## magnetite (Fe3O4) (space group Fd-3m), Cl on the O site, 1 in 16
HSE12 results
net spin magnetization integrated over the cell: 55 μB
highest spin moment of any atom: 4.240 μB

## Ti2HfGeO8 (space group Immm), F on the O site (next to 1 Hf and 2 Ti), 1 in 32
Hartree-Fock results
net spin magnetization integrated over the cell: 1 μB
highest spin moment of any atom: 0.422 μB

## Cd3MgS3Se (space group Pm), neutral Cd vacancy (site 1 of 3), 32-atom cell
r²SCAN results
remark: doubtful
net spin magnetization integrated over the cell: 1.924 μB

## GeSi11 (space group Fmm2), neutral Si vacancy (site 7 of 8), 36-atom cell
PBEsol results
remark: doubtful
net spin magnetization integrated over the cell: 0.275 μB
highest spin moment of any atom: 0.029 μB

## In8Te2Se3S3 (space group Pm), neutral antisite In on the Te sublattice (site 2 of 2), 32-atom cell
rVV10 results
remark: doubtful
net spin magnetization integrated over the cell: 0.334 μB
highest spin moment of any atom: 0.028 μB

## NbAg3S2Se2 (space group Cmm2), Mo on the Nb site, 1 in 4
PBEsol+SOC results
net spin magnetization integrated over the cell: 0.998 μB
highest spin moment of any atom: 0.732 μB
highest atom-resolved orbital moment m_L in absolute value: 0.048 μB

## delta-SrSiO3, Fe on the Si site (site 3 of 3), 1 in 6
LDA+U results
net spin magnetization integrated over the cell: 4 μB
highest spin moment of any atom: 3.354 μB

## wolframite-type VInO4, Br on the O site (2-fold site), 1 in 16
r²SCAN results
net spin magnetization integrated over the cell: 1 μB
highest spin moment of any atom: 0.797 μB

## SrLi4As2 (space group R-3m), S on the As site, 1 in 14
PBEsol results
remark: doubtful
net spin magnetization integrated over the cell: 0.248 μB
highest spin moment of any atom: 0.006 μB

## SnSrO3 (space group P21/m), P on the O site (site 2 of 3), 1 in 18
LDA results
net spin magnetization integrated over the cell: 0.999 μB
highest spin moment of any atom: 0.287 μB

## Al8PAs3Sb4 (space group R3m), Sn on the Sb site (site 1 of 4), 25% Sn
B3PW91 results
remark: doubtful
net spin magnetization integrated over the cell: 0.000 μB
highest spin moment of any atom: 0.000 μB

## Zn2SiO4-V (space group Imma), Au substituting for Si, 1 in 4
SCAN+rVV10 results
net spin magnetization integrated over the cell: 1 μB
highest spin moment of any atom: 0.261 μB

## MoWSe3Te (space group P-6m2), As on the Se site (site 2 of 3), 1 in 18
mTASK results
remark: doubtful
net spin magnetization integrated over the cell: 0.400 μB
highest spin moment of any atom: 0.060 μB

## orthorhombic ZnSiN2 (space group Pna21), Fe substituting for Si, 12.5% Fe
HLE16 results
net spin magnetization integrated over the cell: 4.001 μB
highest spin moment of any atom: 3.455 μB

## TaTe2, vanadium on the Ta site in a sheet, 1 in 12
r2SCAN+D3(BJ)-ATM results
remark: doubtful: the moment doesn't fit the electron count, so bands are partly filled on this k-mesh
net spin magnetization integrated over the cell: 11.44 μB
highest spin moment of any atom: 1.930 μB

## SrClBr (space group P4/nmm), neutral Cl vacancy, 24-atom cell
PBEsol results
net spin magnetization integrated over the cell: 1 μB
highest spin moment of any atom: 0.035 μB

## AlPS3Se (space group P1), Cl on the S site (site 2 of 3), 1 in 18
r²SCAN results
net spin magnetization integrated over the cell: 1 μB
highest spin moment of any atom: 0.254 μB

## TaBiBa2O6 (space group R-3), Na on the Ba site, 1 in 6
PBEsol results
remark: doubtful: the moment doesn't fit the electron count, so bands are partly filled on this k-mesh
net spin magnetization integrated over the cell: 0.568 μB
highest spin moment of any atom: 0.050 μB

## Pb2CaO2Cl2, neutral Cl vacancy in a sheet, 35-atom cell
LDA results
net spin magnetization integrated over the cell: 1 μB
highest spin moment of any atom: 0.291 μB

## Ba3Hf2MnO9 (space group P-3m1), neutral O vacancy (next to 1 Hf and 1 Mn), 30-atom cell
r²SCAN results
net spin magnetization integrated over the cell: 8 μB
highest spin moment of any atom: 3.382 μB

## GaSn2CuO4 (space group C2/m), neutral antisite Cu on the Sn sublattice, 32-atom cell
BEEF-vdW results
net spin magnetization integrated over the cell: 0.996 μB
highest spin moment of any atom: 0.472 μB

## cubic ZnO2, Zr on the Zn site, 1 in 16
MS-PBEl results
net spin magnetization integrated over the cell: 2 μB
highest spin moment of any atom: 0.286 μB

## RuCoPbO6 (space group P312), neutral He interstitial, 27-atom cell
HISS results
net spin magnetization integrated over the cell: 5.003 μB
highest spin moment of any atom: 1.337 μB

## sphalerite (ZnS), Au on the Zn site, 3.7% Au
TM results
net spin magnetization integrated over the cell: 0.998 μB
highest spin moment of any atom: 0.232 μB